monoclinic HfO2, Sc(Hf), charge 0, spin 1/2, about C1 symmetry, nucleus: O with 2 Hf at 2.02 to 2.10 Å and 1 Sc at 2.05 Å, 2.76 Å from the atom with the most spin by HSE06 hybrid DFT (remark: a lower, rearranged state exists) -> isotropic hyperfine parameter a for ¹⁷O -6.08 MHz, ¹⁷O anisotropic HFCC A_aniso (A∥ = A_iso + 2A_aniso) -5.78 MHz, ¹⁷O quadrupole coupling constant 0.70 MHz, quadrupolar asymmetry parameter ηQ 0.42, Voronoi atomic spin population ρ 0.032 electrons, spin-up minus spin-down s occupation in the atom's PAW sphere 0.001 electrons
isolated neutral C–W atom pair, lowest electronic state found, relative to the separate atoms by scalar-relativistic Hartree-Fock (remark: not checked against measurements; lacks spin-orbit coupling, which matters here) -> interaction energy at a separation of 0.8 Å 126.4 eV, interaction energy at a separation of 0.9 Å 73.07 eV, interaction energy at a separation of 1 Å 42.58 eV, interaction energy at a separation of 1.1 Å 24.47 eV, interaction energy at a separation of 1.2 Å 13.22 eV, interaction energy at a separation of 1.3 Å 6.563 eV
polar orthorhombic (Pca21) ZrO2 with S on 3.12% of the anion sites, stress-free, Zr32O62S2 cell, single domain, axis 1 the long one and 3 along the polarization as counted from fluorite by r2SCAN+rVV10 (remark: not checked against measurements) -> e33 -1.74 C/m², e31 -1.47 C/m², e32 -1.95 C/m², e15 -0.23 C/m², e24 0.70 C/m²
amorphous indium zinc oxide with an atomic In:Zn ratio of 2:1, In atom (bonded to 6 O at 2.12 to 2.24 Å), defect-free, quenched sample 1 by LAK on r2SCAN geometries (remark: such values missed their lab check, which had only other elements; a learned potential made the glass) -> ¹¹⁵In C_Q -109 MHz
a-InGaZnO (In:Ga:Zn = 1:2:1) with one O atom replaced by N, at an O site originally bonded to Zn at 1.99 Å, In at 2.16 Å, Ga at 2.18 Å, In at 2.23 Å by r2SCAN meta-GGA (remark: a learned potential made the glass; not checked against measurements, and a related check on crystals missed; a single hole may be bound too weakly; one site in one model; the holes would rather be in the valence band) -> (1+/0) level's depth below the conduction band minimum 1.86 eV, (1+/0) level relative to the valence band maximum -0.29 eV
amorphous Ga-Zn oxide (Ga:Zn = 2:1), Zn atom (bonded to 6 O at 2.05 to 2.33 Å), defect-free, quenched sample 1 by HSE06 on r2SCAN geometries (remark: such values missed their lab check; a learned potential made the glass) -> ⁶⁷Zn NQCC (C_Q) -19.2 MHz
AlH2Cp adsorbed on Al/Ni-terminated NiAl(110) by optB88-vdW//rev-vdW-DF2 (remark: the same calculation in rev-vdW-DF2 missed its lab check; some starts fell apart, so it may be short-lived) -> formation energy (against AlH2Cp(g)) -1.94 eV, formation energy E_f with respect to solid aluminum and gaseous CH4 and H2 4.46 eV
monolayer MoSe2 capped with two WSe2 layers in an overall AbA CaC AcA registry (lowest layer first), sites lettered from the bottom, anions in capitals, strained to a common lattice by r2SCAN+rVV10 (remark: not checked against measurements) -> vdW gap d_vdW between layers 1 and 2 from the bottom (atomic plane to atomic plane) 3.264 Å, vdW gap d_vdW between layers 2 and 3 from the bottom (atomic plane to atomic plane) 3.265 Å
ZnS (zinc sulfide) (P6_3mc), cubic stacking inclusion, four layers thick, on (0001), both faces together by HSE06 on r2SCAN geometries (remark: not checked against measurements) -> planar fault energy -12.7 mJ/m²
amorphous multicomponent oxide with In, Ga and Zn cations in a mole ratio of 1:1:2, O atom (bonded to 1 In, 1 Ga and 1 Zn; 3.02 Å from the defect) at interstitial H (charge -1; as H on metal; nearest metals Zn at 1.7 Å, In at 1.9 Å, Ga at 2.9 Å, Zn at 3.4 Å and Zn at 3.5 Å) by r2SCAN meta-GGA (remark: such values missed their lab check; a learned potential made the glass; usually not the lowest form at this charge; the sign means little, as η is near 1) -> nuclear quadrupole coupling constant C_Q of ¹⁷O 3.45 MHz, ηQ 0.91
interfacial Zr in the coincidence cell of Cu(111) on Ta-terminated trigonal Ta2N(0001), one solute atom per 0.72 nm², matched at 13:9 surface cells, rotated by 13.9°, Ta2N strained by -1.2% and -1.2% by RPBE (remark: the same calculation in r2SCAN missed its lab check; an idealized interface, with no sites tried inside the Ta2N; the conductor would break within itself first) -> Rice-Wang change in work of separation per solute atom, solute on the Cu fracture surface (negative if embrittling) 0.42 eV
a free-standing (110) film of 10 cation layers cut from polar orthorhombic (Pca21) ZrO2, polar axis c, bare by r2SCAN+rVV10 (remark: not checked against measurements) -> tensile (+) or compressive (−) surface stress along the cell's 5.08 Å axis -2.31 N/m, surface stress component perpendicular to the 5.08 Å axis (positive in tension) 0.76 N/m, surface shear stress magnitude along the 5.08 Å cell vector 0.02 N/m
single Mo atom on freestanding 1T-SnS2 monolayer with one S vacancy in the top S layer by r2SCAN+rVV10 (remark: not checked against measurements; the highest hop lies on one face, not in the crossing) -> Eb for penetration through the sheet, from the most stable site 2.62 eV
low-density amorphous InGaZnO4 (5.24 g/cm³), O atom (bonded to 2 Ga and 1 Zn; 2.72 Å from the defect) at interstitial H (charge +1; as a hydroxyl; nearest metals In at 2.4 Å, In at 2.6 Å, Ga at 2.9 Å, Ga at 3.0 Å and Zn at 3.2 Å) by r2SCAN meta-GGA (remark: not checked against measurements; a learned potential made the glass; without the cell's charged background, about 0.2 eV higher per unit of positive charge; with the core hole its sign may differ) -> ΔEB(O 1s, initial state) with respect to the pristine-film O average 0.07 eV, initial-state O 1s core-level binding energy shift relative to the same atom in the defect-free structure 0.13 eV
gas-phase reaction Mg(acac)2 + H2O → Mg(OH)(acac) + Hacac, acac: acetylacetonato by ωB97M(2)//PBE0-D3(BJ) (remark: not checked against measurements) -> ΔH_rxn at 298 K 139.9 kJ mol⁻¹
gas-phase reaction Hf(CH3O)3Cp + Si(NH2)4 → Hf(CH3O)3(NH2) + Si(NH2)3(cyclo[CHCHCHCHCH]), second reactant: a molecular model of an amino group; surface modeled: silicon nitride by PW6B95-D3(BJ)//ωB97X-D3(BJ) (remark: not checked against measurements; another of the model's groups binds in the highest saddle, which may lie too low) -> relative enthalpy ΔH of the singlet TS in step 1 of 2 at 298 K (separated reactants as zero) 82.1 kJ mol⁻¹